Zn at the (20-21)[1-210] symmetric tilt grain boundary in hcp Ru, 1.39 solute atoms/nm² by r2SCAN meta-GGA (remark: this method missed its lab check) → minimum segregation energy over all sites, relative to the most stable bulk Ru site (negative if bound) -0.75 eV